Simulation summary

Crystal & System & Method & Remark & Result \\
\hline
distorted bare cubic TaN(100) surface & reaction SiMe2(NMe2)2 → C6H17N2Si* + H* (by C-H scission, with the H going to the surface's N; SiMe2(NMe2)2 = bis(dimethylamino)dimethylsilane), 1.54 nm² supercell & r²SCAN+rVV10 & this method missed its lab check on barriers; a structure isn't fully relaxed; the ideal slab's distortion is peculiar to this cell & activation energy E$_{a}$ referenced to the adsorbed state 0.86 eV; TS energy relative to separated reactants -1.66 eV \\
hydroxylated hexagonal La2O3(0001), with 10.0 OH per nm² & reaction [C4H9S]* + MoO2Cl2 → Cl* + [C4H9S]MoO2Cl at a full inhibitor layer of butanethiol (bound by BuSH + OH* → C4H9S* + H2O; 5.8 per nm²), 1.20 nm² cell, gas at 10 Pa & transition-state theory on optB88-vdW//r²SCAN+rVV10 & not checked against measurements; from a constrained structure, not a true saddle; the constraint may raise the top; the slab has a lower form; the surface has many forms, and lower ones may exist; with estimated vibrations & k$_{B}$ T² d ln k/dT for the reaction from the adsorbed state at 400 °C 1.50 eV; base-10 logarithm of the unimolecular rate constant from the adsorbed state in s⁻¹ at 400 °C 0.0; log10 γ (γ = reaction probability per collision) at 400 °C -14.6 \\
hydroxylated m-ZrO$_{2}$($\bar{1}$11) surface (4.5 bridging OH/nm²) & reaction O-H* + Ru(C6H6)(chd) → O-Ru(chd)(C6H6·H)* (Ru(C6H6)(chd) = (benzene)(1,3-cyclohexadiene)ruthenium), 1.33 nm² supercell & r²SCAN+rVV10 & - & H–C separation at the saddle point for the bond that forms 1.41 angstrom; Ru–O separation at the saddle point for the bond that forms 2.14 angstrom; d$_{TS}$(O–H) of the bond cleaved in the reaction 1.33 angstrom; lower bound for the imaginary normal-mode frequency of the first-order saddle point 1271 1/cm \\
amorphous HfO$_{2}$ film surface with an areal OH density of 6.7/nm² & reaction SiH3(nBu) → SiH2(nBu)* + H* (with one of the surface's OH pulled off it and onto the Si in the product's settled form, so that the unit has no bond to the surface; SiH3(nBu) = butylsilane), supercell area 1.19 nm², p$_{gas}$ = 10 Pa & transition-state theory on ωB97M-V//r²SCAN+rVV10 & r2SCAN+rVV10 missed its lab check on sticking probabilities; one patch of a glass that a learned potential made; with estimated vibrations & base-10 logarithm of the unimolecular rate constant from the adsorbed state in s⁻¹ at 250 °C 1.9 \\
W(110), with half a layer of O in threefold hollows (2×1) & reaction Hf(NMe2)4 → Hf(NMe2)3* + NMe2* (Hf(NMe2)4 = tetrakis(dimethylamido)hafnium) at a full inhibitor layer of butanethiol (bound by BuSH → C4H9S* + ½ H2; 5.3 per nm²), 1.70 nm² cell, gas at 10 Pa & transition-state theory on rev-vdW-DF2//r²SCAN+rVV10 & not checked against measurements; from a constrained structure, not a true saddle; the final products' energy is unknown; with estimated vibrations & lg(r$_{net}$ / s⁻¹) per site, competing pathways excluded, T = 150 °C -80.9; lg(r$_{net}$ / s⁻¹) per site, competing pathways excluded, T = 250 °C -66.8; lg(r$_{net}$ / s⁻¹) per site, competing pathways excluded, T = 350 °C -57.2 \\
Mo(110) surface covered by half a monolayer of oxygen on triply coordinated sites in a (2×1) pattern & reaction C4H9S* → C4H9* + S* at a full inhibitor layer of butanethiol (bound by BuSH → C4H9S* + ½ H2; 5.0 per nm²), 1.82 nm² supercell & transition-state theory on rev-vdW-DF2//r²SCAN+rVV10 & r2SCAN+rVV10 missed its lab check on layers' densities and losses; the loss may only thin the layer; the product can fall back, so it assumes a further step that takes 1 s; the products may lie far above their lowest places; with estimated vibrations & lg(r$_{net}$ / s⁻¹) per site, competing pathways excluded, T = 150 °C -4.1; lg(r$_{net}$ / s⁻¹) per site, competing pathways excluded, T = 250 °C -3.4; lg(r$_{net}$ / s⁻¹) per site, competing pathways excluded, T = 350 °C -2.9; lg(r$_{net}$ / s⁻¹) per site, competing pathways excluded, T = 450 °C -2.6 \\
amorphous Si3N4 with 4.3 NH2 and 4.3 NH per nm², carrying the product of N-H* + CoCp2 → N-Co(C5H5)* + CpH & reaction Co(C5H5)* + H2 → CoH* + CpH, 1.16 nm² cell & r²SCAN+rVV10 & not checked against measurements; its edge-sharing tetrahedra may be unusually reactive; one patch of a glass that a learned potential made; the precursor's own reaction is doubtful; the reference surface relaxed to a lower form; the slab has a lower form & TS energy relative to separated reactants 0.32 eV; ΔE$_{rxn}$ (separated reactants → adsorbed products) 0.27 eV; ΔE, separated reactants → separated products 1.42 eV; ΔE$_{rxn}$ (separated reactants → separated products, surface annealed) 1.27 eV; gaseous product desorption energy 1.16 eV \\
amorphous MoO3 with 4.1 OH per nm² (a model of molybdenum's native oxide), carrying the product of MoOCl4 → MoOCl3* + Cl* & reaction MoOCl3* + H2 → MoHCl3(OH)*, 1.46 nm² supercell & ωB97M-V//r²SCAN+rVV10 & not checked against measurements; one patch of a glass that a learned potential made; the precursor's own reaction is doubtful & activation energy E$_{a}$ referenced to the adsorbed state 2.38 eV; TS energy relative to separated reactants 2.35 eV; ΔE$_{rxn}$ (separated reactants → adsorbed products) 0.94 eV \\
amorphous SiO$_{2}$ film surface with an areal OH density of 4.1/nm² & bis(N,N'-diisopropylacetamidinato)manganese adsorbed on a full inhibitor layer of (dimethylamino)trimethylsilane (bound by SiMe3(NMe2) + H* → SiC3H9* + C2H7N; 2.8 per nm²), less one molecule per cell,, 1.45 nm² supercell & transition-state theory on rev-vdW-DF2//r²SCAN+rVV10 & not checked against measurements; crowded by its periodic images; one patch of a glass that a learned potential made; the slab has a lower form; with estimated vibrations & log10 of the rate coefficient for molecular desorption in s⁻¹ at 150 °C 11.6 \\
clean (0001) facet of Ru & full inhibitor layer of (tert-butyl)(dimethylamino)dimethylsilane (bound by SiMe2(tBu)(NMe2) → SiC8H20N* + ½ H2), A = 1.57 nm², θ = 1.9 molecules nm⁻² & r²SCAN+rVV10 & - & electron work function 3.06 eV \\
clean (111) facet of Cu & reaction HfCl4 → HfCl3* + Cl* at a full inhibitor layer of imidazole (bound by imidazole → C3H3N2* + ½ H2; 6.1 per nm²), less one molecule per cell,, 1.48 nm² supercell & r²SCAN+rVV10 & not checked against measurements & TS energy relative to separated reactants 0.52 eV; activation energy E$_{a}$ referenced to the adsorbed state 1.39 eV; change in transition-state energy due to the inhibitor (inhibited − uninhibited, most favorable site on each) 1.63 eV; ΔE$_{rxn}$ (separated reactants → adsorbed products) 0.30 eV \\
Si$_{0.5}$Ge$_{0.5}$(100) surface with each dimer's Si bearing OH and its Ge bearing H, on alternate sides of the dimer row & reaction O-[C3H9Si]* + HfCl4 → O-HfCl3* + [C3H9Si]Cl at a full inhibitor layer of (dimethylamino)trimethylsilane (bound by SiMe3(NMe2) + H* → SiC3H9* + C2H7N; 3.3 per nm²), less one molecule per cell,, supercell area 1.22 nm², p$_{gas}$ = 10 Pa & transition-state theory on optB88-vdW//r²SCAN+rVV10 & not checked against measurements; one random arrangement of the alloy; with estimated vibrations & base-10 logarithm of the unimolecular rate constant from the adsorbed state in s⁻¹ at 250 °C -8.7 \\
2×1-reconstructed Ge(100) with both atoms of each dimer terminated by one H apiece & reaction PH2(tBu) → PH2* + tBu* (PH2(tBu) = (tert-butyl)phosphine), supercell area 1.28 nm², p$_{gas}$ = 10 Pa & transition-state theory on rev-vdW-DF2//r²SCAN+rVV10 & this method missed its lab check on sticking probabilities; a higher saddle may lie on the way; a lower path may exist; with estimated vibrations & base-10 logarithm of the unimolecular rate constant from the adsorbed state in s⁻¹ at 250 °C -18.0 \\
bare C54-phase TiSi$_{2}$(001) & reaction Hf(MeCp)2Me(OMe) → Hf(MeCp)2(OMe)* + Me* (Hf(MeCp)2Me(OMe) = methoxo(methyl)bis(methylcyclopentadienyl)hafnium), 1.57 nm² supercell & RPBE//r²SCAN+rVV10 & not checked against measurements; its electronic state is in doubt; other bonds change too; the slab has a lower form & ΔE$_{rxn}$ (separated reactants → adsorbed products) 0.01 eV \\
Si(100)-(2×1), with one H on each dimer atom, carrying the product of Si-H* + Ru(EtCp)(dmpd) → Si-Ru(EtCp)* + Hdmpd & reaction Ru(EtCp)* + H2 → RuH* + EtCpH, 1.18 nm² supercell & optB88-vdW//r²SCAN+rVV10 & not checked against measurements; the reference surface relaxed to a lower form; the saddle may be that of another motion & activation energy E$_{a}$ referenced to the adsorbed state 0.45 eV; TS energy relative to separated reactants 0.15 eV; largest local barrier along the path, from an on-path minimum 1.01 eV \\
amorphous-like RuO$_{2}$ layer on Ru(0001) with 3.8 surface OH per nm² (modelling Ru's native oxide) & H2 adsorbed on a full inhibitor layer of aniline (bound by aniline + OH* → C6H6N* + H2O; 3.8 per nm²), 1.57 nm² supercell & RPBE//r²SCAN+rVV10 & r2SCAN+rVV10 missed its lab check on layers' densities and losses; its electronic state is in doubt; one patch of a glass that a learned potential made & E$_{ads}$ of the molecule (negative = bound) 0.15 eV \\
TiN (100), bare & tricarbonyl(trimethylenemethane)ruthenium adsorbed on a full inhibitor layer of 1,3-diisopropylimidazol-2-ylidene (bound by IiPr → C9H15N2* + ½ H2; 1.7 per nm²), less one molecule per cell,, 1.78 nm² supercell & rev-vdW-DF2//r²SCAN+rVV10 & not checked against measurements & E$_{ads}$ of the molecule (negative = bound) -0.98 eV \\
Cu2O(100) with 5.6 bridging OH per nm² (a model of copper's native oxide) & HfCl4 adsorbed on a full inhibitor layer of acetylacetone (enol) (bound by Hacac + OH* → C5H7O2* + H2O; 2.8 per nm²), less one molecule per cell,, 1.43 nm² cell, gas at 10 Pa & transition-state theory on r²SCAN+rVV10 & not checked against measurements; with estimated vibrations & log10 of the equilibrium fractional coverage by the intact molecule at 250 °C, ignoring reactions 0.0 \\
amorphous Ta$_{2}$O$_{5}$ film surface with an areal OH density of 4.7/nm² & reaction MoCp2H2 → MoH(C5H5)2* + H* (MoCp2H2 = bis(cyclopentadienyl)dihydridomolybdenum), supercell area 1.27 nm², p$_{gas}$ = 10 Pa & transition-state theory on ωB97M-V//r²SCAN+rVV10 & r2SCAN+rVV10 missed its lab check on sticking probabilities; one patch of a glass that a learned potential made; the slab has a lower form; with estimated vibrations & base-10 logarithm of the unimolecular rate constant from the adsorbed state in s⁻¹ at 250 °C -5.0 \\
clean (010) surface of orthorhombic NiSi (Pnma, b < a and b < c) & tetrakis(dimethylamido)hafnium adsorbed on a full inhibitor layer of aniline (bound by aniline → C6H6N* + H*; 2.7 per nm²), 1.13 nm² supercell & rev-vdW-DF2//r²SCAN+rVV10 & not checked against measurements; the slab has a lower form & E$_{ads}$ of the molecule (negative = bound) -0.93 eV \\
amorphous Al2O3 with 7.2 OH per nm² & reaction C8H11O3Si* + H2 → C8H12O3Si + H* at a full inhibitor layer of trimethoxy(phenyl)silane (bound by SiPh(OMe)3 + H* → SiC8H11O2* + CH4O; 1.8 per nm²), 1.11 nm² cell & r²SCAN+rVV10 & this method missed its lab check on layers' densities and losses; one patch of a glass that a learned potential made; other bonds change too; the slab has a lower form & ΔE$_{rxn}$ (separated reactants → adsorbed products) 1.25 eV; ΔE, separated reactants → separated products 3.05 eV; gaseous product desorption energy 1.80 eV \\
wurtzite-type CoO(0001) surface with a bridging OH coverage of 5.7 nm⁻² (model of the native oxide of Co) & tricarbonyl(trimethylenemethane)ruthenium adsorbed on a full inhibitor layer of (dimethylamino)trimethylsilane (bound by SiMe3(NMe2) + H* → SiC3H9* + C2H7N; 2.8 per nm²), supercell area 1.40 nm², p$_{gas}$ = 10 Pa & transition-state theory on HSE06-D3(BJ)//r²SCAN+rVV10 & not checked against measurements; with estimated vibrations & log10 of the equilibrium fractional coverage by the intact molecule at 250 °C, ignoring reactions -10.5 \\
amorphous InGaZnO4 with 6.9 OH per nm² & reaction Ru(dmbd)(CO)3 → RuC9H10O3* (in which its C bonds to the surface's O; Ru(dmbd)(CO)3 = tricarbonyl(2,3-dimethylbutadiene)ruthenium), 1.16 nm² cell & HSE06-D3(BJ)//r²SCAN+rVV10 & not checked against measurements; one patch of a glass that a learned potential made; the slab has a lower form & ΔE$_{rxn}$ (separated reactants → adsorbed products) -0.70 eV \\
clean (0001) facet of Co & tricarbonyl(trimethylenemethane)ruthenium adsorbed on a full inhibitor layer of butylphosphonic acid (bound by BuPO3H2 → PC4H10O3* + ½ H2; 5.4 per nm²), less one molecule per cell,, 1.47 nm² supercell & transition-state theory on r²SCAN+rVV10 & not checked against measurements; with estimated vibrations & log10 of the rate coefficient for molecular desorption in s⁻¹ at 150 °C 12.3 \\
NiAl (110), bare & reaction [C4H9S]* + HfCl4 → Cl* + [C4H9S]HfCl3 at a full inhibitor layer of butanethiol (bound by BuSH → C4H9S* + ½ H2; 6.5 per nm²), 0.92 nm² supercell & optB88-vdW//r²SCAN+rVV10 & not checked against measurements & ΔE$_{rxn}$ (separated reactants → adsorbed products) -0.27 eV \\
bare Rh(111) & reaction Hf(NMe2)4 → C8H23HfN4* + H* (by C-H scission; Hf(NMe2)4 = tetrakis(dimethylamido)hafnium) at a full inhibitor layer of aniline (bound by aniline → C6H6N* + ½ H2; 3.0 per nm²), less one molecule per cell,, 0.99 nm² cell, gas at 10 Pa & transition-state theory on r²SCAN+rVV10 & not checked against measurements; assumes that the H is carried off; r2SCAN+rVV10's magnetism here may be an artefact; with estimated vibrations & lg(r$_{net}$ / s⁻¹) per site, competing pathways excluded, T = 150 °C 4.1; lg(r$_{net}$ / s⁻¹) per site, competing pathways excluded, T = 250 °C 4.1; lg(r$_{net}$ / s⁻¹) per site, competing pathways excluded, T = 350 °C 3.2 \\